Calculated properties

Within DFT (r2SCAN), Na2NiO2 [Immm] is found to have a CBM effective mass of 1.33 mₑ.

GaBiV2O8 [P-1] was studied in PET-OMAD-S (machine-learned potential), where its softest optical mode frequency at q = 0 (negative if unstable) equals 57.86 cm⁻¹.

C4H4GaI3N2 [P-1] (+1.6% biaxial strain in the (001) plane, other dimensions held) was studied in HSE06+D3(BJ) (remark: doubtful), where its m_h* (harmonic average over directions) equals 2.112 mₑ.

Within HSE06+D3(BJ), Zr4SnS7Se3 [P3m1] is found to have a computed bandgap of 1.2 eV.

Within OFR2, Ta2Se [C2/m] is found to have a mean density of states in a window of roughly ±0.4 eV centred on E_F of 0.510 states/eV per atom.

vanadium(II) selenide [P63/mmc] (uniaxial strain ∥ [1-100]: +1.6%) was studied in DFT (r2SCAN) (remark: not the ground state), where its mean transverse normal strain equals -0.456 %.

Within PET-OMat-S (machine-learned potential), ZrCoNi2Al4 [P4/mmm] is found to have a heat of formation of -0.5 eV/atom.

FeNi5 [P4/mmm] was studied in DFT-PBEsol, where its heat of formation equals 0.0 eV/atom.

Rb8AgAuBr6 [Immm] was studied in hybrid DFT (HSE06), where its heat of formation equals -1.4 eV/atom.

Within DFT (r2SCAN), Pb5STe2Se2 [Imm2] (+1.5% [010] uniaxial strain, lateral dimensions fixed) is found to have a computed bandgap of 0.7 eV.

Within SevenNet-0 (machine-learned potential), ScSb [P63/mmc] (started as NiAs type) is found to have an isotropic shear modulus μ (Hill approximation) of 16.49 GPa, a Young's modulus (Voigt–Reuss–Hill average) of 45.07 GPa, a relative energy (rocksalt phase = 0) of 4.00 meV/atom, a polycrystalline Poisson's ratio ν (Hill average) of 0.367, a longitudinal sound speed in the polycrystalline material of 3.818 km/s and a polycrystalline transverse sound velocity of 1.751 km/s.

Within PET-OMat-S (machine-learned potential), MgAgZn2S4 [Ama2] is found to have a mean atomic volume of 22 Å3/atom.

Within DFT (r2SCAN), CdMnTe2 [Cm] is found to have a lattice parameter along the a axis of 7.863 Å, a unit-cell parameter b of 4.575 Å, a unit-cell parameter c of 7.884 Å, a mass per unit volume of 5.247 g cm⁻³, a mean distance to the closest neighbouring atom of 2.762 Å and a lattice angle β of the conventional cell of 109.4 deg.

Ta2Pd4Hg3 [C2/m] was studied in MS-B86bl, where its mean density of states in a window of roughly ±0.2 eV centred on E_F equals 0.592 states/eV per atom.

Within DFT (r2SCAN), CsGeH [P21/m] is found to have a mean atomic volume of 28 Å3/atom.

orthorhombic barium silicide [Pnma] (+0.75% (010) biaxial strain) was studied in PET-OMAD-S+D3(BJ) (machine-learned potential), where its strain energy equals 0.585 meV/atom and its ⟨σ_∥⟩ (tension positive) equals 0.483 GPa.

Within hybrid DFT (HSE06), Ba3ZnO4 [Amm2] is found to have a heat of formation of -2.2 eV/atom.

Within hybrid DFT (HSE06), La3Rh2NiSn3 [P-62m] is found to have a c33 of 160.0 GPa, a c44 of 51.49 GPa, a polycrystalline Poisson's ratio ν (Hill average) of 0.304, a longitudinal sound speed in the polycrystalline material of 4.268 km/s, a polycrystalline transverse sound velocity of 2.266 km/s and a Debye temperature from elastic constants of 267.3 K.

MgHgZn2TeSe3 [Cm] (Cm order with 67% unlike pairs) was studied in HSE12s, where its computed bandgap equals 1.9 eV.

Within TPSS, ordered In0.5Ga1.5O3 [Cm] (remark: doubtful) is found to have a m_h* (harmonic average over directions) of 1.536 mₑ.

Within DFT-PBEsol, Sb7O5F11 [C2] (P = 2.5 GPa) (remark: doubtful) is found to have a CBM effective mass of 0.90 mₑ.

Nb4Co3Ni3Al2 [Pm] was studied in hybrid DFT (HSE06), where its mean atomic volume equals 13 Å3/atom.

hcp Co [P63/mmc] (-0.8% uniaxial strain along [1-100]) was studied in DFT-PBEsol, where its computed bandgap equals 0.0 eV. Experimentally, unstrained Co (P63/mmc) has a band gap of 0 eV (a metal, no gap).

Within PET-OMat-S (machine-learned potential), Pt4Co2PdNi [Amm2] (remark: without LO-TO splitting) is found to have a highest phonon wavenumber at q = 0 (without LO–TO splitting) of 223 cm⁻¹.

Within DFT (r2SCAN), Ni3Sb2 [Ibam] (+2% (001) biaxial strain) is found to have a lattice parameter along the a axis of 6.249 Å, a unit-cell parameter b of 10.61 Å, a unit-cell parameter c of 4.859 Å, a mass per unit volume of 8.655 g cm⁻³, a mean distance to the closest neighbouring atom of 2.504 Å and a minimum distance from Ni to its nearest neighbors of 2.429 Å.

In3AlP2Sb2 [Fmm2] was studied in DFT (r2SCAN), where its computed bandgap equals 0.4 eV.

Ru8Co [I4/mmm] was studied in GAM, where its total magnetic moment per atom equals 1.0 μB per atom.

Within PBEsol+DMFT, Fe5CoRh2 [I4/mmm] (-2.25% biaxial strain in the (001) plane, other dimensions held) is found to have a computed bandgap of 0.0 eV.

LiCu2F6 [P321] was studied in SevenNet-0 (machine-learned potential), where its heat of formation equals -1.7 eV/atom.

TiIn [P4/mmm] was studied in PBEsol+DMFT, where its largest persistent d-electron local moment in the paramagnet equals 0.385 Bohr magnetons, its largest instantaneous d-shell magnetic moment equals 1.709 Bohr magnetons and its mass enhancement m*/m equals 1.334.

ordered MgS0.2Te0.8 [Imm2] was studied in PET-OMat-S+D3(BJ) (machine-learned potential) (remark: without LO-TO splitting), where its highest phonon wavenumber at q = 0 (without LO–TO splitting) equals 338 cm⁻¹.

Ni6Al [R-3] was studied in DFT-PBEsol, where its total magnetic moment per atom equals 0.1 μB per atom.